Calculated properties

| crystal | system | method | remark | segregation energy from the sixth atomic layer to the second atomic layer (negative if favourable) [eV] | segregation energy from the sixth atomic layer to the fourth atomic layer (negative if favourable) [eV] |
|---|---|---|---|---|---|
| AlN(0001) covered with H | neutral As atom on N's site, three-quarter H coverage of the outermost atoms, 1.00 nm² cell | rev-vdW-DF2//r²SCAN+rVV10 | r2SCAN+rVV10 missed its lab check; includes a rearrangement of the surface | -2.95 | -0.58 |